DFT results

Calculations on Pt7 V1(100) surface (I4/mmm, No. 139) (3.9 Å slab) with PBEsol yield a calculated E_g of 0.00 eV.
With HSE12s, we obtain for an ultrathin sheet of Hf1 Nb1 S6 Zr1 a near-Fermi-level density of states (DOS, window half-width ≈ 0.4 eV) of 0.391 states/eV per atom.
With HSE06, we obtain for CmPd3(111) surface (Pm-3m, No. 221) (9.4 Å slab) (remark: not the ground state) a calculated E_g of 0.00 eV.
With PET-OMat-S (machine-learned potential), we obtain for N4 U1 W1 (P4/mmm, No. 123) an energy relative to the composition-weighted average of UN2 and WN2 in their Fm-3m forms of 52.27 meV/atom.